Calculated properties

[PBEsol on r²SCAN+rVV10 geometries] freestanding Hf0.5Zr0.5O2 membrane with (111) faces and 6 cation layers, derived from the polar oIII polymorph (Pca2_1), polar axis c, Hf and Zr in alternate planes, 1×2 cell, with 2 × (OH⁻ added on the positive face and H⁺ added on the negative face), doped with 2 La for Hf and 1 O vacancy per 91 Å² cell, dopants in the outermost cation layer at the polarization's positive face (remark: the same calculation in r2SCAN+rVV10 missed its lab check; includes a lasting rearrangement of the host): segregation energy from the film's middle (negative if favorable) = -2.184 eV per La
[one-shot HSE06 on r²SCAN+rVV10 orbitals and geometries] antipolar o-HfO2 (001) film (Pbca, freestanding, 6 cation layers thick), indexed on a 10.0 × 5.2 × 5.0 Å cell, bare, doped with 1 La for Hf and 1 interstitial H per 52 Å² cell, dopants in the outermost cation layer (remark: the same calculation in r2SCAN+rVV10 missed its lab check; includes a rearrangement of a face with the dopants in the middle): segregation energy from the film's middle (negative if favorable) = -2.678 eV per La